Relaxed structures from a DFT study of an ordered monolayer of the carboxylic acid C7H6O2 (R-COOH → RCOO* + H*, R = phenyl, H* on a surface anion) on bare AlN(10-10)

They can include metastable forms, forms that only their symmetry keeps from distorting, and reference structures, such as a clean host or a free molecule. Many lattices were held, and may come from another functional. Learned potentials proposed many of the starting structures, and made any amorphous part.

A slab (24 Al, 14 C, 12 H, 24 N and 4 O atoms), relaxed in rev-vdW-DF2 with the first 24 atoms held:
78
Lattice="-7.8182 1.4622 0 -0.3952 -5.8486 0 0 0 36" pbc="T T F"
N -2.651 -4.917 1
N -7.731 -1.993 1
N -4.993 -0.531 1
Al -6.907 -3.536 1.201
Al -4.17 -2.074 1.201
Al -1.432 -0.612 1.201
Al -1.557 -3.671 1.763
N -5.19 -3.458 1.84
N -2.452 -1.996 1.84
Al -6.638 -0.746 1.763
Al -3.9 0.716 1.763
N -7.532 0.928 1.84
N -1.293 -4.165 3.64
N -6.374 -1.241 3.64
N -3.636 0.221 3.64
Al -0.405 -5.829 3.68
Al -5.485 -2.905 3.68
Al -2.747 -1.443 3.68
Al -2.936 -4.384 4.512
N -6.57 -4.168 4.535
Al -0.198 -2.921 4.512
N -3.832 -2.706 4.535
N -1.094 -1.244 4.535
Al -5.279 0.003 4.512
N -2.669 -4.895 6.343
Al -4.111 -2.182 6.343
N -7.748 -1.972 6.329
Al -1.378 -0.72 6.344
N -4.999 -0.502 6.327
Al -6.845 -3.647 6.351
Al -1.566 -3.656 7.244
N -5.189 -3.427 7.236
Al -6.651 -0.714 7.213
N -7.562 0.956 7.232
Al -4.316 -5.107 7.251
N -2.465 -1.974 7.255
Al -2.757 -1.447 9.044
N -6.36 -1.235 8.993
Al -8.168 -4.362 9.06
N -1.294 -4.168 9.075
Al -5.519 -2.931 9.053
N -3.647 0.209 9.088
Al -2.942 -4.387 9.942
N -6.573 -4.146 9.886
N -3.826 -2.726 9.906
Al -7.959 -1.478 9.902
N -1.077 -1.286 9.894
Al -5.367 0.088 9.9
H -3.941 -2.481 10.907
H -1.229 -0.95 10.858
O -2.649 -4.957 11.633
O -5.414 -0.604 11.638
O -7.449 -1.621 11.666
C -6.339 -1.275 12.222
C -2.835 -4.299 12.771
O -3.247 -3.132 12.83
H -1.446 -1.024 13.003
H -7.383 -3.426 13.437
C -6.129 -1.678 13.624
C -2.498 -5.07 14.01
C -1.576 -0.521 13.962
C -6.757 -2.835 14.109
H -4.81 -0.024 14.059
C -5.3 -0.914 14.456
H -0.821 -2.195 15.095
C -1.239 -1.186 15.142
C -2.708 -4.454 15.253
H -3.132 -3.448 15.268
C -6.549 -3.228 15.429
H -7.017 -4.141 15.801
C -5.129 -1.29 15.787
C -5.747 -2.448 16.27
C -2.38 -5.123 16.431
H -4.496 -0.687 16.44
C -1.442 -0.563 16.377
H -5.597 -2.752 17.31
H -1.176 -1.085 17.3
H -2.543 -4.636 17.396

A slab (24 Al, 14 C, 12 H, 24 N and 4 O atoms), relaxed in rev-vdW-DF2 with the first 24 atoms held:
78
Lattice="8.2133 4.3864 0 -2.3426 4.3864 0 0 0 36" pbc="T T F"
N 0.482 2.393 1
N 3.22 3.856 1
N 5.958 5.318 1
Al 1.306 0.851 1.201
Al 4.044 2.313 1.201
Al 6.782 3.775 1.201
Al -1.162 2.178 1.763
Al 1.576 3.64 1.763
N -2.057 3.853 1.84
Al 4.313 5.102 1.763
N 0.681 5.315 1.84
N 3.419 6.777 1.84
N -0.898 1.683 3.64
N 1.839 3.146 3.64
N 4.577 4.608 3.64
Al -0.01 0.019 3.68
Al 2.728 1.481 3.68
Al 5.466 2.944 3.68
Al 0.197 2.927 4.512
Al 2.935 4.389 4.512
N -0.699 4.605 4.535
Al 5.672 5.851 4.512
N 2.039 6.067 4.535
N 4.776 7.529 4.535
Al 1.362 0.745 6.339
Al 4.105 2.208 6.348
N 0.479 2.423 6.326
N 3.203 3.881 6.346
N 5.937 5.335 6.328
Al 6.838 3.66 6.351
Al 1.561 3.662 7.244
N -2.056 3.883 7.223
Al 7.036 6.588 7.21
N 3.393 6.801 7.247
Al 4.303 5.13 7.259
N 0.665 5.341 7.254
Al 2.727 1.487 9.034
N -0.885 1.674 8.988
Al 8.157 4.359 9.044
Al 5.535 2.966 9.08
N 1.825 3.144 9.093
N 4.579 4.605 9.083
Al 0.148 2.911 9.905
Al 2.935 4.408 9.948
N -0.694 4.589 9.898
Al 5.673 5.923 9.898
N 2.044 6.072 9.889
N 4.803 7.507 9.892
H -0.793 4.863 10.888
H 1.852 6.34 10.868
O 0.077 2.221 11.617
O 6.295 5.521 11.619
O 3.232 4.009 11.693
C 7.445 5.763 12.113
O 1.217 4.745 12.405
C 2.367 4.341 12.643
H 4.584 7.591 12.602
C 7.865 5.008 13.312
C 5.143 8.049 13.425
H 4.82 3.489 13.502
C 2.872 4.229 14.043
H 0.733 2.274 14.188
C 0.433 1.231 14.303
C 4.167 3.778 14.327
C 5.548 7.313 14.538
H 5.284 6.255 14.616
H 1.021 4.966 14.841
C 2.023 4.612 15.091
C 0.785 0.504 15.439
C 4.611 3.721 15.648
C 6.286 7.932 15.552
H 5.624 3.376 15.865
H 1.361 0.986 16.233
C 2.466 4.551 16.41
H 6.586 7.353 16.43
C 3.763 4.11 16.69
H 1.806 4.863 17.224
H 4.117 4.071 17.723

A slab (24 Al, 14 C, 12 H, 24 N and 4 O atoms), relaxed in rev-vdW-DF2 with the first 24 atoms held:
78
Lattice="-7.8182 1.4622 0 -0.3952 -5.8486 0 0 0 36" pbc="T T F"
N -2.651 -4.917 1
N -7.731 -1.993 1
N -4.993 -0.531 1
Al -6.907 -3.536 1.201
Al -4.17 -2.074 1.201
Al -1.432 -0.612 1.201
Al -1.557 -3.671 1.763
N -5.19 -3.458 1.84
N -2.452 -1.996 1.84
Al -6.638 -0.746 1.763
Al -3.9 0.716 1.763
N -7.532 0.928 1.84
N -1.293 -4.165 3.64
N -6.374 -1.241 3.64
N -3.636 0.221 3.64
Al -0.405 -5.829 3.68
Al -5.485 -2.905 3.68
Al -2.747 -1.443 3.68
Al -2.936 -4.384 4.512
N -6.57 -4.168 4.535
Al -0.198 -2.921 4.512
N -3.832 -2.706 4.535
N -1.094 -1.244 4.535
Al -5.279 0.003 4.512
N -2.663 -4.894 6.346
Al -6.851 -3.637 6.34
Al -4.111 -2.188 6.343
N -7.751 -1.963 6.328
N -5.004 -0.511 6.325
Al -1.374 -0.725 6.355
N -5.199 -3.45 7.24
N -2.484 -1.97 7.249
Al -6.658 -0.707 7.207
Al -3.909 0.719 7.246
N -7.537 0.974 7.236
Al -1.571 -3.64 7.254
Al -5.481 -2.901 9.012
N -6.367 -1.25 8.988
N -1.282 -4.159 9.078
Al -2.694 -1.442 9.087
Al -0.056 -0.008 9.064
N -3.656 0.21 9.089
N -6.558 -4.177 9.895
Al -0.215 -2.824 9.879
N -3.833 -2.727 9.9
N -1.083 -1.248 9.885
Al -5.325 -0.011 9.895
Al -2.922 -4.402 9.954
H -6.735 -3.888 10.868
H -3.961 -2.524 10.911
O -7.408 -1.765 11.596
O -2.689 -4.792 11.683
O -5.508 -0.518 11.668
C -6.412 -1.254 12.226
C -3.188 -4.289 12.793
O -3.952 -3.311 12.845
H -1.607 -0.881 12.948
H -7.573 -3.277 13.557
C -6.305 -1.527 13.668
C -1.775 -0.442 13.937
C -2.765 -5.022 14.028
H -5.026 0.171 14.057
C -6.973 -2.637 14.208
C -5.536 -0.691 14.489
H -0.984 -2.127 15.034
C -1.431 -1.131 15.101
C -2.998 -4.443 15.283
H -3.47 -3.457 15.326
C -6.852 -2.921 15.565
C -5.448 -0.962 15.853
H -7.356 -3.797 15.978
C -2.63 -5.125 16.441
C -6.096 -2.08 16.387
C -1.658 -0.549 16.352
H -4.856 -0.306 16.494
H -1.381 -1.09 17.261
H -2.797 -4.666 17.42
H -6.01 -2.3 17.455

A slab (16 Al, 7 C, 6 H, 16 N and 2 O atoms), relaxed in rev-vdW-DF2 with the first 16 atoms held:
47
Lattice="-5.0804 2.9243 0 -0.3952 -5.8486 0 0 0 36" pbc="T T F"
N -4.994 -0.531 1
N -2.256 0.931 1
Al -4.17 -2.074 1.201
Al -1.432 -0.612 1.201
Al -1.557 -3.671 1.763
N -2.452 -1.996 1.84
Al -3.9 0.716 1.763
N -4.794 2.39 1.84
N -1.293 -4.165 3.64
N -3.636 0.221 3.64
Al -0.405 -5.829 3.68
Al -2.747 -1.443 3.68
Al -2.936 -4.384 4.512
Al -0.198 -2.921 4.512
N -3.832 -2.706 4.535
N -1.094 -1.244 4.535
Al -4.112 -2.178 6.343
N -5.012 -0.504 6.331
N -2.263 0.954 6.336
Al -1.373 -0.727 6.351
N -2.471 -1.986 7.235
Al -3.919 0.749 7.216
N -4.805 2.434 7.243
Al -1.565 -3.651 7.252
Al -2.701 -1.442 9.045
N -3.643 0.207 8.999
N -1.281 -4.158 9.111
Al -0.044 -0.012 9.073
Al -0.22 -2.8 9.892
N -3.81 -2.746 9.896
N -1.11 -1.229 9.907
Al -2.559 1.421 9.893
H -3.98 -2.462 10.871
O -4.643 -0.332 11.61
O -2.708 0.856 11.66
C -3.489 -0.061 12.105
H -0.948 -0.422 12.83
C -3.01 -0.896 13.228
C -1.63 -0.983 13.472
H -4.98 -1.6 13.761
C -3.911 -1.667 13.979
C -1.161 -1.834 14.471
H -5.166 0.995 14.644
C -3.434 -2.498 14.99
C -2.06 -2.585 15.234
H -4.134 -3.086 15.588
H -1.687 -3.252 16.016

A slab (16 Al, 7 C, 6 H, 16 N and 2 O atoms), relaxed in rev-vdW-DF2 with the first 16 atoms held:
47
Lattice="5.4756 2.9243 0 -2.3426 4.3864 0 0 0 36" pbc="T T F"
N 0.482 2.393 1
N 3.22 3.856 1
Al 1.306 0.851 1.201
Al 4.044 2.313 1.201
Al -1.162 2.178 1.763
Al 1.576 3.64 1.763
N -2.057 3.853 1.84
N 0.681 5.315 1.84
N -0.898 1.683 3.64
N 1.839 3.146 3.64
Al -0.01 0.019 3.68
Al 2.728 1.481 3.68
Al 0.197 2.927 4.512
Al 2.935 4.389 4.512
N -0.699 4.605 4.535
N 2.039 6.067 4.535
Al 4.096 2.204 6.345
N 0.48 2.421 6.335
N 3.195 3.876 6.332
Al 1.371 0.739 6.351
Al -1.176 2.203 7.207
N 3.397 6.796 7.224
Al 1.56 3.665 7.259
N 0.674 5.35 7.257
Al 0.051 0.032 9.038
N 4.581 4.596 8.993
Al 2.678 1.435 9.086
N 1.842 3.142 9.116
Al 0.123 2.977 9.902
Al 2.964 4.417 9.872
N -0.704 4.583 9.904
N 2.048 6.054 9.9
H 1.908 6.327 10.883
O 0.075 2.242 11.639
O 3.53 4.126 11.623
C 4.713 4.331 12.11
H -0.601 5.285 12.875
C 5.125 3.481 13.249
C -1.326 4.775 13.514
H 3.108 2.903 13.758
C 4.168 2.773 13.992
C -0.922 3.905 14.525
H 0.143 3.739 14.705
C 2.236 6.307 15.015
C 3.6 6.139 15.279
H 1.492 5.764 15.602
H 3.922 5.451 16.065

A slab (16 Al, 7 C, 6 H, 16 N and 2 O atoms), relaxed in rev-vdW-DF2 with the first 16 atoms held:
47
Lattice="-5.0804 2.9243 0 -0.3952 -5.8486 0 0 0 36" pbc="T T F"
N -4.994 -0.531 1
N -2.256 0.931 1
Al -4.17 -2.074 1.201
Al -1.432 -0.612 1.201
Al -1.557 -3.671 1.763
N -2.452 -1.996 1.84
Al -3.9 0.716 1.763
N -4.794 2.39 1.84
N -1.293 -4.165 3.64
N -3.636 0.221 3.64
Al -0.405 -5.829 3.68
Al -2.747 -1.443 3.68
Al -2.936 -4.384 4.512
Al -0.198 -2.921 4.512
N -3.832 -2.706 4.535
N -1.094 -1.244 4.535
Al -1.376 -0.719 6.344
N -5.008 -0.513 6.336
N -2.267 0.96 6.331
Al -4.107 -2.187 6.35
N -2.45 -1.976 7.234
Al -3.916 0.749 7.216
N -4.822 2.423 7.243
Al -1.569 -3.655 7.252
Al -2.776 -1.485 9.043
N -3.621 0.216 9
N -1.302 -4.173 9.113
Al -5.434 -2.894 9.074
Al -3.018 -4.308 9.896
N -3.83 -2.693 9.912
N -1.076 -1.282 9.881
Al -5.234 0.001 9.891
H -1.22 -0.986 10.856
O -2.591 0.706 11.61
O -4.7 -0.127 11.669
C -3.498 -0.048 12.116
H -1.027 -0.464 13.144
C -3.134 -0.923 13.255
H -5.159 -1.589 13.544
C -1.793 -1.059 13.645
C -4.125 -1.699 13.875
C -1.448 -1.979 14.634
C -3.778 -2.596 14.882
H -0.4 -2.116 14.909
C -2.438 -2.746 15.254
H -4.551 -3.191 15.372
H -2.163 -3.47 16.025

A slab (40 Al, 14 C, 12 H, 40 N and 4 O atoms), relaxed in rev-vdW-DF2 with the first 40 atoms held:
110
Lattice="-13.2937 -1.4621 0 -0.3952 -5.8486 0 0 0 36" pbc="T T F"
N -5.389 -6.379 1
N -13.207 -4.917 1
N -2.651 -4.917 1
N -10.469 -3.455 1
N -7.731 -1.993 1
Al -12.383 -6.46 1.201
Al -9.645 -4.998 1.201
Al -6.907 -3.536 1.201
Al -4.17 -2.074 1.201
Al -1.432 -0.612 1.201
N -10.665 -6.383 1.84
Al -4.295 -5.133 1.763
N -7.927 -4.92 1.84
Al -12.113 -3.671 1.763
Al -1.557 -3.671 1.763
N -5.19 -3.458 1.84
Al -9.376 -2.209 1.763
N -13.008 -1.996 1.84
N -2.452 -1.996 1.84
Al -6.638 -0.747 1.763
N -4.031 -5.627 3.64
N -11.849 -4.165 3.64
N -1.293 -4.165 3.64
N -9.112 -2.703 3.64
N -6.374 -1.241 3.64
Al -10.961 -5.829 3.68
Al -0.405 -5.829 3.68
Al -8.223 -4.367 3.68
Al -5.485 -2.905 3.68
Al -2.747 -1.443 3.68
N -12.045 -7.092 4.535
Al -5.674 -5.846 4.512
N -9.308 -5.63 4.535
Al -2.936 -4.384 4.512
N -6.57 -4.168 4.535
Al -10.754 -2.921 4.512
Al -0.198 -2.921 4.512
N -3.832 -2.706 4.535
Al -8.017 -1.459 4.512
N -1.094 -1.244 4.535
Al -12.324 -6.565 6.343
N -5.404 -6.37 6.324
N -13.217 -4.887 6.325
Al -6.854 -3.642 6.341
N -10.473 -3.433 6.335
N -7.752 -1.97 6.33
Al -9.587 -5.114 6.35
N -2.66 -4.886 6.351
Al -4.105 -2.197 6.354
Al -1.371 -0.721 6.359
Al -7.056 -6.566 7.211
N -10.683 -6.372 7.235
Al -4.317 -5.131 7.221
N -7.938 -4.881 7.242
Al -12.127 -3.634 7.217
Al -1.557 -3.62 7.234
N -5.211 -3.457 7.232
N -13.014 -1.952 7.243
Al -9.385 -2.189 7.253
N -2.47 -1.96 7.251
Al -10.91 -5.83 9.046
N -11.847 -4.178 8.999
Al -5.445 -2.909 9.04
N -6.379 -1.263 8.993
N -4.049 -5.654 9.073
Al -8.263 -4.402 9.071
N -1.254 -4.147 9.087
N -9.098 -2.7 9.113
Al -2.717 -1.475 9.139
Al -0.042 -0.01 9.073
Al -2.988 -4.282 9.706
Al -5.708 -5.885 9.881
N -9.317 -5.624 9.906
N -6.554 -4.207 9.89
Al -10.771 -2.963 9.9
Al -0.207 -2.789 9.9
N -3.841 -2.73 9.908
N -11.624 -1.283 9.893
Al -8.034 -1.347 9.895
N -1.092 -1.217 9.924
H -12.197 -6.853 10.868
H -6.721 -3.926 10.866
O -5.829 -6.438 11.643
O -12.846 -4.733 11.603
O -7.352 -1.802 11.61
O -10.919 -3.538 11.665
C -11.687 -4.473 12.095
C -6.206 -1.506 12.108
H -9.175 -4.624 12.989
H -3.674 -1.686 12.968
C -11.191 -5.35 13.178
C -5.722 -2.295 13.26
H -13.095 -6.323 13.478
C -9.829 -5.323 13.513
C -4.354 -2.292 13.57
H -7.669 -3.097 13.722
C -12.044 -6.294 13.772
C -6.609 -3.108 13.984
C -9.328 -6.229 14.444
C -3.881 -3.099 14.603
H -8.262 -6.233 14.685
C -11.142 -1.346 14.706
H -2.814 -3.111 14.836
C -6.131 -3.899 15.025
C -9.785 -1.314 15.042
H -11.8 -2.088 15.162
C -4.767 -3.898 15.333
H -6.82 -4.521 15.6
H -9.387 -2.033 15.762
H -4.392 -4.528 16.142

A slab (40 Al, 14 C, 12 H, 40 N and 4 O atoms), relaxed in rev-vdW-DF2 with the first 40 atoms held:
110
Lattice="-1.9475 10.235 0 -7.8182 1.4622 0 0 0 36" pbc="T T F"
N -2.256 0.931 1
N -7.336 3.856 1
N -4.598 5.318 1
N -1.861 6.78 1
N -6.941 9.704 1
Al -6.512 2.313 1.201
Al -3.774 3.775 1.201
Al -1.037 5.237 1.201
Al -6.117 8.161 1.201
Al -3.379 9.623 1.201
Al -1.162 2.178 1.763
N -4.794 2.39 1.84
N -2.057 3.852 1.84
Al -6.243 5.102 1.763
Al -3.505 6.564 1.763
N -7.137 6.777 1.84
N -4.399 8.239 1.84
Al -8.585 9.489 1.763
Al -5.847 10.951 1.763
N -9.48 11.163 1.84
N -0.898 1.683 3.64
N -5.979 4.608 3.64
N -3.241 6.07 3.64
N -8.321 8.994 3.64
N -5.583 10.456 3.64
Al -0.01 0.019 3.68
Al -5.09 2.944 3.68
Al -2.352 4.406 3.68
Al -7.433 7.33 3.68
Al -4.695 8.792 3.68
Al -2.541 1.465 4.512
N -6.175 1.681 4.535
N -3.437 3.143 4.535
Al -7.621 4.389 4.512
Al -4.884 5.851 4.512
N -8.517 6.067 4.535
Al -2.146 7.314 4.512
N -5.78 7.529 4.535
N -3.042 8.991 4.535
Al -7.226 10.238 4.512
N -2.269 0.957 6.325
N -7.339 3.88 6.333
N -4.621 5.34 6.333
Al -8.791 6.587 6.344
N -1.873 6.798 6.322
Al -3.325 9.517 6.342
Al -6.447 2.202 6.356
Al -3.721 3.663 6.354
Al -6.056 8.043 6.356
N -6.949 9.729 6.353
Al -3.904 0.768 7.236
Al -1.173 2.208 7.208
N -2.06 3.882 7.224
Al -3.527 6.591 7.21
N -4.406 8.276 7.241
Al -8.609 9.5 7.216
N -9.499 11.171 7.233
N -4.816 2.43 7.258
Al -6.249 5.115 7.267
N -7.157 6.795 7.252
Al -7.781 1.489 9.04
N -0.886 1.67 8.991
Al -2.402 4.362 9.036
N -3.244 6.061 8.994
N -5.98 4.613 9.127
Al -7.365 7.32 9.08
Al -4.734 8.749 9.069
N -8.335 8.962 9.073
N -5.546 10.457 9.081
Al -5.062 2.932 9.156
Al -7.277 10.344 9.705
Al -2.543 1.576 9.883
N -6.179 1.658 9.915
N -3.415 3.143 9.909
Al -7.653 4.362 9.898
Al -4.892 5.945 9.918
N -8.514 6.042 9.893
Al -2.19 7.294 9.869
N -5.774 7.533 9.924
N -3.024 8.965 9.887
H -8.659 6.312 10.876
H -3.195 9.251 10.861
O -1.884 1.075 11.584
O -4.237 5.6 11.649
O -2.229 6.66 11.615
O -7.826 3.81 11.665
C -0.764 1.412 12.115
C -3.066 5.798 12.105
H -4.044 3.424 12.801
C -2.594 4.959 13.226
C -0.301 0.642 13.29
H -3.936 9.528 13.258
H -6.336 3.288 13.529
C -3.224 3.725 13.456
H -8.795 7.746 13.765
C -2.994 9.78 13.75
C -6.905 2.437 13.908
C -1.471 5.334 13.98
C -2.734 2.881 14.45
H -3.192 1.901 14.604
C -2.523 9.018 14.817
C -6.446 1.681 14.984
C -1 4.49 14.984
C -1.63 3.264 15.218
H -3.093 8.155 15.165
C -9.134 10.819 15.437
H -5.506 1.946 15.472
H -7.946 6.241 15.574
H -1.244 2.591 15.988
H -8.766 10.221 16.274

A slab (40 Al, 14 C, 12 H, 40 N and 4 O atoms), relaxed in rev-vdW-DF2 with the first 40 atoms held:
110
Lattice="-13.2937 -1.4621 0 -0.3952 -5.8486 0 0 0 36" pbc="T T F"
N -5.389 -6.379 1
N -13.207 -4.917 1
N -2.651 -4.917 1
N -10.469 -3.455 1
N -7.731 -1.993 1
Al -12.383 -6.46 1.201
Al -9.645 -4.998 1.201
Al -6.907 -3.536 1.201
Al -4.17 -2.074 1.201
Al -1.432 -0.612 1.201
N -10.665 -6.383 1.84
Al -4.295 -5.133 1.763
N -7.927 -4.92 1.84
Al -12.113 -3.671 1.763
Al -1.557 -3.671 1.763
N -5.19 -3.458 1.84
Al -9.376 -2.209 1.763
N -13.008 -1.996 1.84
N -2.452 -1.996 1.84
Al -6.638 -0.747 1.763
N -4.031 -5.627 3.64
N -11.849 -4.165 3.64
N -1.293 -4.165 3.64
N -9.112 -2.703 3.64
N -6.374 -1.241 3.64
Al -10.961 -5.829 3.68
Al -0.405 -5.829 3.68
Al -8.223 -4.367 3.68
Al -5.485 -2.905 3.68
Al -2.747 -1.443 3.68
N -12.045 -7.092 4.535
Al -5.674 -5.846 4.512
N -9.308 -5.63 4.535
Al -2.936 -4.384 4.512
N -6.57 -4.168 4.535
Al -10.754 -2.921 4.512
Al -0.198 -2.921 4.512
N -3.832 -2.706 4.535
Al -8.017 -1.459 4.512
N -1.094 -1.244 4.535
N -5.396 -6.363 6.328
N -13.227 -4.898 6.333
N -2.662 -4.889 6.329
Al -6.852 -3.64 6.347
N -10.479 -3.436 6.325
Al -1.375 -0.721 6.341
Al -12.324 -6.569 6.355
Al -9.586 -5.114 6.355
Al -4.101 -2.193 6.35
N -7.748 -1.964 6.351
Al -7.033 -6.561 7.22
N -10.675 -6.356 7.233
Al -4.303 -5.104 7.214
Al -12.131 -3.642 7.219
N -5.217 -3.433 7.242
Al -9.418 -2.182 7.228
N -13.04 -1.968 7.232
N -2.451 -1.976 7.236
N -7.928 -4.887 7.256
Al -1.567 -3.657 7.255
N -4.015 -5.635 8.999
N -11.838 -4.161 8.996
Al -2.765 -1.491 9.049
Al -13.649 -7.294 9.064
Al -10.963 -5.845 9.1
Al -8.264 -4.396 9.082
N -1.306 -4.182 9.11
Al -5.421 -2.91 9.068
N -9.127 -2.725 9.089
N -6.355 -1.252 9.082
Al -8.103 -1.323 9.667
N -12.053 -7.077 9.884
Al -5.618 -5.85 9.897
N -9.311 -5.628 9.911
Al -13.432 -4.415 9.901
Al -3.014 -4.309 9.898
N -6.554 -4.202 9.911
Al -10.851 -2.842 9.906
N -3.831 -2.694 9.91
N -1.069 -1.301 9.892
H -6.689 -3.934 10.898
H -1.203 -0.995 10.867
O -3.017 -5.134 11.606
O -5.09 -6.05 11.661
O -12.898 -4.585 11.669
O -10.899 -3.499 11.661
C -3.881 -5.947 12.095
C -11.779 -4.246 12.207
H -4.791 -2.261 12.992
C -3.053 -1.004 13.179
H -12.833 -6.425 13.34
H -1.593 -5.805 13.512
C -3.843 -2.116 13.511
C -11.505 -4.752 13.571
C -1.802 -0.822 13.792
C -12.158 -5.907 14.024
H -10.086 -3.194 14.025
C -10.594 -4.085 14.401
C -3.383 -3.036 14.449
H -3.987 -3.913 14.695
C -1.348 -1.746 14.729
C -2.137 -2.854 15.056
H -0.369 -1.622 15.196
C -11.907 -6.383 15.309
C -10.365 -4.553 15.694
H -12.003 -1.444 15.662
H -1.77 -3.586 15.78
C -11.021 -5.701 16.149
H -9.669 -4.025 16.349
H -10.835 -6.07 17.16
